DFT results

r²SCAN gives Li₂GeS₃ (C2/m) a static dielectric constant κ of 24.3. HSE gives BeB2Se4 (I-4) a calculated smallest direct gap of 2.84 eV. r²SCAN+rVV10 gives SrPb2Se3 (P-3m1) a lowest optical phonon frequency at Γ of 44 cm^-1 and a highest Γ-point phonon frequency including LO–TO splitting of 192 cm^-1. HSE gives BaCdPF (P4/nmm) a net spin moment of 0.00 μB/atom. r²SCAN predicts that Mg2Ti2CO3 (R-3m) has a volume per atom of 9.7 Å^3/atom. r²SCAN+rVV10 predicts that Rb₂Cd₃SnBi₄ (P4̄m2) has an integrated solar absorptance A_sol of an optically flat surface of 57 %, a LSPR quality factor −ε′/ε″ (λ = 633 nm) of 0.00, a spectral reflectance at 633 nm of 40 %, a light transmittance τv of a layer of thickness 10 nm under daylight illumination of 23 %, a polarization-dependent reflectance difference (633 nm) of 5 points and a ratio of the second-largest to the largest principal plasma energy of 0.93. r²SCAN+rVV10 gives NaHF2 (R-3m) a ΔEf of -2.41 eV/atom. In experiments on it, the formation enthalpy is -216.6 kcal/mol (298 K). optB86b-vdW predicts that rutile-type TaO₂ has a volumetric mass density of 9.98 g/cm3, an energy above the lowest-energy combination of other phases of 57 meV atom⁻¹ and a N(EF) of 0.42 per eV per atom. In experiments on it, the density is 9950 kg/m³, or 9.95 g/cm³. HSE gives Na₂PdAs₂ (Cmcm) a calculated bandgap of 0.81 eV. GGA-PBE gives Sc₂Zr₃Bi₃ (P6₃/mcm) a volumetric mass density of 8.60 g/cm3, an energy above the lowest-energy combination of other phases of 77 meV atom⁻¹, an E_coh per atom of 4.69 eV/atom and a N(EF) of 1.13 per eV per atom. r²SCAN predicts that TiO(SeO₃) (P1̄) has a volumetric mass density of 3.94 g/cm3, an energy above the lowest-energy combination of other phases of 73 meV atom⁻¹ and an E_coh per atom of 5.08 eV/atom. Boltzmann equation in PET-MAD, on a structure that the potential relaxed and DFT didn't gives Na₂CdGeO₄ (Pmn2₁) (temperature: 300) an off-diagonal share of the lattice thermal conductivity at room temperature in an MLIP-based BTE calculation of 5 %, a 4-phonon scattering normalised by total scattering for heat-transporting modes at room temperature (phonon Boltzmann equation, MLFF) of 10 % and a κ-weighted median phonon MFP (MLIP, BTE, 300 K) of 37.5 nm. r²SCAN+rVV10 predicts that β-V₂O₅ has a volumetric mass density of 3.87 g/cm3 and an E_coh per atom of 5.94 eV/atom. Measurements on V2O5 (Pmmn) find a cohesive energy of 5.68 eV per atom (atomization enthalpy at 298 K, from measured heats, thermochemical cycle). Measurements on V2O5 (rhombic, Pmmn) find a density of 3.357 g/cm³ (291 K). r²SCAN+rVV10 predicts that NaZrNSe (Pmmn) has a volume per atom of 18.5 Å^3/atom. r²SCAN predicts that Sr₄InGe₃ (Imm2) has a volume per atom of 30.7 Å^3/atom. r²SCAN predicts that HfCo₂B₂ (I4/mmm) has a ΔEf of -0.63 eV/atom. r²SCAN gives Bi₂O₂(BO₃) (Cmc2₁) a volumetric mass density of 8.25 g/cm3, an energy above the lowest-energy combination of other phases of 77 meV atom⁻¹, an E_coh per atom of 4.70 eV/atom and a N(EF) of 0.28 per eV per atom. r²SCAN+rVV10 gives Ba₅Ga₂Se₈ (Cmce) a calculated bandgap of 2.36 eV. r²SCAN gives LaBiSb2O8 (C2) a ΔEf of -2.00 eV/atom. r²SCAN predicts that Sr₂DyNbO₆ (P2₁/c) (remark: without LO-TO splitting) has a highest-frequency Γ mode without LO–TO splitting of 785 cm^-1. r²SCAN gives LiSrH₂Br (P4mm) a maximum zone-center phonon frequency without the nonanalytic correction of 996 cm^-1, a position of the strongest IR band of 636 cm^-1, a fraction of the total IR intensity in the strongest line of 54 %, an integrated molar absorption coefficient of the strongest IR line of 3036 km/mol per formula unit and a summed intensity of all IR-active modes per unit volume of 57.45 km/mol per Å³. HSE gives UO₂F₂ (R3̄m) a calculated bandgap of 5.00 eV. r²SCAN+rVV10 gives alpha-Ta₅Si₃ (I4/mcm) a net spin moment of 0.00 μB/atom. r²SCAN+rVV10 predicts that CdI2-type NiTe₂ has a ΔEf of -0.25 eV/atom. As measured, NiTe2 (P-3m1) has a formation enthalpy of -21 kcal/mol (298 K). a learned potential, at 300 K with vibrations, on a structure that the potential relaxed and DFT didn't gives SrOs₄As₁₂ skutterudite a MLIP atomic volume at room temperature with phonon contributions of 18.48 Å^3/atom. GGA-PBEsol gives marcasite-type OsP₂ (temperature: 300) a 4ph share of the total scattering rate of heat-carrying phonons in a PBEsol phonon BTE calculation at room temperature of 1 % and a phonon mean free path at 50% cumulative lattice thermal conductivity at room temperature (BTE, PBEsol) of 180.5 nm. r²SCAN gives Tl₃Bi (R3̄m) a net spin moment of 0.00 μB/atom. r²SCAN predicts that BeSiAs₂ (P4̄m2) has a volumetric mass density of 4.11 g/cm3, an energy above the lowest-energy combination of other phases of 7 meV atom⁻¹ and an E_coh per atom of 3.84 eV/atom. r²SCAN gives double perovskite Bi₂FeCrO₆ an electron density-of-states effective mass of 10.53 m₀, a smallest principal value of the conduction-band effective mass tensor of 6.99 m₀, an electron effective mass in the heaviest direction of 8.68 m₀, an energy of the next band above the CBM at the same k-point, relative to the CBM of 0.09 eV, a m*_DOS,h of 7.73 m₀ and a minimum eigenvalue of the hole effective-mass tensor of 2.35 m₀. r²SCAN+rVV10 gives Pb2IBr2Cl (Pmn21) a volume per atom of 30.6 Å^3/atom. r²SCAN predicts that BaPd (Pm3̄m) has a ΔEf of -0.51 eV/atom. r²SCAN gives CaYNiH5 (Imm2) a volumetric mass density of 4.02 g/cm3, an E_coh per atom of 3.41 eV/atom and a N(EF) of 0.203 per eV per atom.